Q: What does r2SCAN+D3(BJ)-ATM give for LiNbO3-type zinc metagermanate?
A: The theoretical max. energy gap near E<sub>F</sub> is 2.519 eV and the theoretical E<sub>LUMO</sub> − E<sub>HOMO</sub> is 2.519 eV.

Task: estimate the HSE03 result for a neutral missing Bi atom in a sheet of BiRhBr<sub>6</sub> (simulation box of 32 atoms).
Answer: theoretical max. energy gap near E<sub>F</sub> 1.794 eV, theoretical E<sub>LUMO</sub> − E<sub>HOMO</sub> 0.450 eV, net μ<sub>spin</sub> per cell 3 μ_B and max. atomic spin moment m<sub>s</sub> 0.294 μ_B

Q: What does revPBE0 give for Sb substituting for Mg in MgLaCuP2 (P3m1) (1 in 6)?
A: The theoretical max. energy gap near E<sub>F</sub> is 0.488 eV and the theoretical E<sub>LUMO</sub> − E<sub>HOMO</sub> is 0.000 eV.

Q: What does DD-r2SCANH give for a neutral missing S atom (site 3 of 5) in Ga<sub>8</sub>Se<sub>3</sub>S<sub>5</sub> (P3m1) (simulation box of 48 atoms)?
A: The theoretical max. energy gap near E<sub>F</sub> is 1.644 eV and the theoretical E<sub>LUMO</sub> − E<sub>HOMO</sub> is 1.644 eV.

Q: What does HISS give for Ca-site Ru in tetragonal calcium wolframate (1 out of 8)?
A: The theoretical max. energy gap near E<sub>F</sub> is 3.975 eV, the theoretical E<sub>LUMO</sub> − E<sub>HOMO</sub> is 3.975 eV, the net μ<sub>spin</sub> per cell is 4 μ_B and the max. atomic spin moment m<sub>s</sub> is 3.344 μ_B.

Task: estimate the HSE result for S substituting for Te (site 4 of 5) in Cd3Hg3SeTe5 (Cm) (20% S).
Answer: theoretical max. energy gap near E<sub>F</sub> 0.489 eV and theoretical E<sub>LUMO</sub> − E<sub>HOMO</sub> 0.489 eV

Q: What does r2SCAN+rVV10 give for a neutral Mg vacancy in MgCdZn2Te4 (I-4) (40-atom cell)?
A: The theoretical max. energy gap near E<sub>F</sub> is 1.841 eV and the theoretical E<sub>LUMO</sub> − E<sub>HOMO</sub> is 0.000 eV.

Q: What does HSE give for a neutral Pb-on-S antisite in Cs2Pb2STe2 (C2/m) (28-atom cell)?
A: The theoretical max. energy gap near E<sub>F</sub> is 0.716 eV, the theoretical E<sub>LUMO</sub> − E<sub>HOMO</sub> is 0.716 eV, the net μ<sub>spin</sub> per cell is 2 μ_B and the max. atomic spin moment m<sub>s</sub> is 0.714 μ_B.